DFT results

PBEsol gives BiBa$_4$AsO$_8$ [Cmmm, no. 65] (remark: without LO-TO splitting) a highest zone-center phonon frequency of 652 cm-1.
MACE-MPA-0 (machine-learned potential) predicts that Al$_9$RhMoW [P312, no. 149] has an elastic constant C44 of 74.04 GPa, a Poisson's ratio (Hill average) of 0.295, a longitudinal speed of sound in a polycrystal of 6.292 km/s, a transverse speed of sound in a polycrystal of 3.392 km/s and an elastic Debye temperature of 456.8 K.